Q: What does r2SCAN molecular dynamics give for one impact of a neutral 25 eV Ar atom on (111) face of silicon with one hydrogen atom bonded to each outermost atom (normal incidence, aim point 0.1 Å from the highest-lying Si, line–atom distances 0.10 Å (H, 1.5 Å above top) and 0.10 Å (Si, at top), 0 K slab, depth = distance below the highest host atom, negative when above) (remark: one trajectory, not a mean)?
A: The depth coordinate of the projectile at time 35.1 fs is -1.32 Å, the depth coordinate of the projectile at time 46.7 fs is -0.71 Å, the depth coordinate of the projectile at time 112.8 fs is 0.03 Å, the depth coordinate of the projectile at time 195.2 fs is -0.27 Å, the depth coordinate of the projectile at time 273.1 fs is -2.14 Å and the depth coordinate of the projectile at time 308.8 fs is -3.39 Å.

Task: estimate the r2SCAN+rVV10 result for the reaction Si-C + H2S → Si-SH + H-C of one molecule with one Si-C bond in CH₂-bridged OSG (SiCOH) with CH₂ at 25% of the bridging sites (modeled as Si₃₂C₁₆O₄₈H₃₂) (at one 1.87 Å Si–C linkage selected for a low-energy saddle point, target Si bonded to 2 O and 2 C, leaving C to 2 H and 2 Si, with Si–C–X angles of 109°, 110° and 111°) (remark: barely checked against measurements; the glass is a bond-switching model; probably about 0.2 eV too low, to judge by coupled cluster on molecules).
Answer: energy of the activated complex relative to the free gas and the bare glass 1.82 eV and ΔE‡ relative to the molecule's lowest minimum beside the bond 2.41 eV

Q: What does r2SCAN on HSE06 geometries give for a pair made of a missing O atom and Hf-site Sc in hafnia (Pca2₁) (charge +2, spin 1/2, on the O site with 3 Hf at a mean 2.10 Å, about C1 symmetry, nucleus: O with 3 Hf at 2.10 to 2.14 Å, 2.59 Å from the atom with the most spin) (remark: the electron may be partly the host's own; in a test radical the isotropic part was over 25% off the all-electron value)?
A: The Fermi contact hyperfine coupling a_iso of ¹⁷O is -8.73 MHz and the electron–nuclear dipolar coupling constant T for ¹⁷O (A∥ = A_iso + 2T) is -8.34 MHz.

Q: What does DFT-r2SCAN give for Al on Ti's site next to Mg on Ti's site in rutile TiO2 (P42/mnm) (charge -3, atom: Mg with 6 O at 2.03 to 2.07 Å, part of the defect)?
A: The net Bader charge on Mg in the ground state is 1.69 e.

Task: estimate the ωB97M-V/SMD//B3LYP-D4 result for the second transition state in the aqueous cleavage of the Si-O bond of SiF3-OZr(OH)3 (a cluster model of a silicate of Zr) by HF with H3O⁺ (3 further explicit waters, etchant at 1 mol/L, its parts already together, associative path; at this point: H transfer).
Answer: Si(central)–O(leaving) Wiberg index 0.66, central Si atomic charge (IAO) 2.05 e and IAO partial charge of the leaving oxygen atom -0.89 e

Task: estimate the r2SCAN+rVV10 result for ZB ZnO containing 16.7% lithium and 16.7% yttrium (cation basis) (fully relaxed, single Zn₃₂Li₈Y₈O₄₈ SQS) (remark: not checked against measurements).
Answer: energy referenced to the wurtzite polymorph 40.1 meV per formula unit

Task: estimate the r2SCAN with a full core hole result for an O atom (neighbours Ga at 1.86 Å (which has 5 O), Zn at 2.01 Å (5 O), In at 2.13 Å (6 O)) in a-InGaZnO (In:Ga:Zn = 3:2:1) (pristine structure from quench run 2, 1 eV line broadening, absolute energy scale set by the measured peak of ZnO) (remark: not checked against measurements; a learned potential made the glass).
Answer: O K-edge σ_abs at peak 1 of 4 0.81 Mb, cross section at the 2nd of 4 maxima in the O K-edge NEXAFS 0.86 Mb, photoabsorption cross-section σ at the 3rd of 4 O K-edge peaks 0.92 Mb and O K-edge XAS peak cross-section (peak 4 of 4) 0.37 Mb

Q: What does ωB97M-V/SMD//B3LYP-D4 with 12 explicit outer waters give for the aqueous equilibrium [Zr(OH)2(H2O)6]²⁺ + C3H6O3 ⇌ [Zr(C3H4O3)(H2O)6]²⁺ + 2 H2O (ligand, in any protonation state: L-lactate) (remark: not checked against measurements, and ωB97M-V/SMD's mean absolute error on binding constants is 2.5 log units)?
A: The common logarithm of the reaction equilibrium constant at 25 °C is 6.1 and the standard free energy of reaction (ΔG°_r, 25 °C) is -35.1 kJ mol⁻¹.

Q: What does ωB97X-D3(BJ) give for the gas-phase reaction WCl5 + SiH(OSiH3)3 → WHCl4 + SiCl(OSiH3)3 (second reactant: a molecular model of a hydride; surface modeled: silica)?
A: The ΔS of reaction at 1 bar and 298 K is 31.0 J/(mol K).

Task: estimate the optB88-vdW//rev-vdW-DF2 result for CH2 adsorbed on Al/Ru-terminated RuAl(110) (remark: the same calculation in rev-vdW-DF2 missed its lab check).
Answer: formation energy referenced to gas-phase CH₄ and H₂ 0.69 eV

Q: What does rev-vdW-DF2 give for the band of the Si-O stretch of OH bonded to Si (mixed with the bend of OH bonded to Si; motion of the slab's own bonds; the lower in wavenumber of 2 such; 2 modes per cell) at the reacting site after the step O-H* + HfCp2Me2 → O-Hf(C5H5)2Me* + CH4 on α-cristobalite SiO₂(101) slab bearing 4.9 single silanols (≡Si-OH) per square nanometer of surface (in-plane cell area of 1.6 nm²) (remark: not checked against measurements; the product may have lower forms)?
A: The IIR per cell (E ⊥ surface) is 14 km/mol.

Q: What does DFT-r2SCAN give for an additional O atom in a-Mo₃₆Si₁₈N₄₆ (in one cell, at the highest saddle of the easiest endless path, with nearby atoms Mo 1.91, Mo 1.98, Mo 2.03, Mo 2.04 Å away) (remark: a learned potential made the glass)?
A: The net Bader charge of the oxygen atom is -1.18 e, the rough estimate of the partial volume of oxygen is 13.9 Å3, the Δμ_cell from adding O is 0.71 μB and the maximum atomic displacement in the host (occurring for N) is 0.78 Å.

Q: What does r2SCAN+rVV10 on rescaled r2SCAN geometries give for one F atom captured by the Si monovacancy in zirconium disilicide (Cmcm) (lowest-energy Si site, F coordinated by 2 Zr and 3 Si, vacancy formation energy included, F from HF releasing H₂, Si referenced to the pure element) (remark: not checked against measurements)?
A: The energy of solution ΔE_sol (ZPE not included) is 0.83 eV and the energy of solution corrected for zero-point vibrations using r2SCAN frequencies is 0.77 eV.

Q: What does PW6B95-D3(BJ)//ωB97X-D3(BJ) give for vapor-phase GeH₂ insertion into a bond of In(CH₃)₃ producing In(GeH₂CH₃)(CH₃)₂?
A: The ΔH of reaction at 298 K is -207.9 kJ mol⁻¹.

Task: estimate the ωB97M-V/SMD//B3LYP-D4 result for the Sn–N bond-breaking step in wet etching of surface-oxidized tin nitride by aqueous HF with H₃O⁺ (SnF₃-NHSn(OH)₃ cluster) (1 M pre-complexed etchant, +3 explicit H2O, new metal-ligand bond forms first) (remark: this method missed its lab check; includes the metal's uptake of water; the metal may hold too few waters; forms with a further bridge, which can be much lower, were left out).
Answer: free energy of the pre-reaction complex with respect to the isolated reactants at 25 °C -183.0 kJ mol⁻¹, first transition-state Gibbs energy referenced to infinitely separated reactants (tin–fluorine bond formation and 2 hydrogen transfers, 25 °C) -134.5 kJ mol⁻¹, Gibbs free energy change from the separated reactants to the bond-intact intermediate bearing a new non-water ligand on the metal center at 25 °C -212.6 kJ mol⁻¹, Gibbs free energy of TS2 (Sn–N bond cleavage with H transfer) relative to the separated reactants at 25 °C -124.6 kJ mol⁻¹ and relative Gibbs energy of the post-reaction complex (25 °C, separated reactants as zero) -244.4 kJ mol⁻¹

Q: What does r2SCAN+rVV10 give for O-precovered Ir(111)-(2×2) (¼ ML, fcc hollows) after F uptake of 3.9 per nm² (surface area of 1.02 nm² per cell)?
A: The ⟨q_Bader⟩, added F, CN_Ir = 1 is -0.57 e and the d(F-Ir), mean for added F bonded to 1 Ir is 1.932 Å.

Q: What does DFT-r2SCAN give for grain-boundary Zn in fcc Cu (Σ9 asymmetric tilt, planes (111)/(-1-15), axis [1-10]) (Cu substitutional site, 3.2 Å off the boundary plane, 1 solute/1.00 nm²) (remark: this method missed its lab check)?
A: The solute binding energy relative to a substitutional site in bulk Cu, negative if bound is -0.05 eV.

Q: What does ωB97X-D3(BJ) give for gaseous Zn(CH3N(CH3)NH)Cl?
A: The μ is 2.17 D.

Q: What does DFT-PBEsol give for diffusion of the interstitial B along the coincidence interface of tetragonal MoSi2(110) with Ta-terminated WC-type TaN(0001) (4:9 heterointerface supercell, azimuthal angle 0.1°, misfit strain of 2.8% and 2.5% accommodated in TaN) (remark: the same calculation in r2SCAN missed its lab check; an idealized interface)?
A: The migration activation energy Ea,m parallel to [-111] is 1.82 eV, the migration energy in the plane, orthogonal to [-111] is 2.32 eV, the minimum migration barrier over directions, relative to the bulk value is -0.12 eV and the migration barrier in the easiest direction minus the bulk's, plus the segregation energy is -1.92 eV.

Q: What does DFT-r2SCAN give for a pair made of As-site C and As on the B site in cubic boron arsenide (F-43m) (charge -1, C3v symmetry, local vibrational mode: the 4th highest of 4, 2-fold degenerate, in a phonon gap) (remark: its lab check passed, but had no case like this; the cell may be too small; may depend on the cell's size and k-points)?
A: The harmonic isotopic shift Δν relative to ¹²C on ¹³C labeling of the defect's C atom is -4.6 cm-1.

Q: What does DFT-HSE06 give for one Cl atom replacing one O atom in amorphous In-Zn oxide (In:Zn atomic ratio 1:1) (O site originally coordinated by four In atoms at 2.10, 2.14, 2.17 and 2.18 Å) (remark: a learned potential made the glass; not checked against measurements; one site in one model)?
A: The Fermi level, counted upwards from the conduction band minimum, at which the ion takes two electrons and parts into a neutral O vacancy and a distant ion (charge +1) is 0.51 eV.

Q: What does r2SCAN+rVV10//rev-vdW-DF2 give for the reaction HfCpCl3(g) + 5/9 Si3H8(g) → HfSi(s) + 5/9 CpH(g) + 2/3 SiCl2(g) + 10/9 C2H4(g) + 5/3 HCl(g) (remark: this method missed its lab check, putting depositions too far uphill)?
A: The ΔE_elec of reaction is 3.87 eV, the reaction Gibbs energy at 200 °C with all gaseous species at partial pressures of 1 bar is 2.41 eV, the reaction Gibbs energy at 300 °C with all gaseous species at partial pressures of 1 bar is 2.10 eV and the reaction Gibbs energy at 400 °C with all gaseous species at partial pressures of 1 bar is 1.79 eV.

Q: What does harmonic transition-state theory on rev-vdW-DF2 give for the reaction BH2N(C(CH3)(NCH3))(CH3)* → BHN(C(CH3)(NCH3))(CH3)* + H* on Ni(111) (remark: this method missed its lab check on barriers; a lower, chelated state may have been missed)?
A: The log10 of the forward rate constant in s⁻¹ at 200 °C is 12.2, the log10 of the forward rate constant in s⁻¹ at 300 °C is 12.5 and the log10 of the forward rate constant in s⁻¹ at 400 °C is 12.7.

Q: What does DFT-r2SCAN give for Si vacancy diffusion in nickel disilicide (Fm-3m) (native-atom diffusion, not impurity diffusion)?
A: The relaxation volume in the lowest-energy state is -9.2 Å3 and the transition-state relaxation volume is -6.5 Å3.